With MACE-MPA-0 (machine-learned potential), we obtain for Ni3Ag3Sn2 (#99) (shear strain of +1.5% between the [110] and [001] directions) an energy relative to the unstrained cell of 0.338 meV/atom and a shear stress of 0.446 GPa.